Task: estimate the LDA result for TiSiO4 in P21 (remark: doubtful: it includes the strain energy of another functional's geometry).
Answer: formation enthalpy -3.16 eV atom⁻¹

Q: What does HSE06 give for Zn4GeSTe4 in I4mm (remark: doubtful: it includes the strain energy of another functional's geometry)?
A: The formation enthalpy is -0.27 eV atom⁻¹.

Q: What does AM05 give for LaCuN3 in R-3m?
A: The formation enthalpy is 0.19 eV atom⁻¹.

Q: What does SevenNet-0 (machine-learned potential) give for Ge2SeTe in Cm?
A: The formation enthalpy is -0.18 eV atom⁻¹.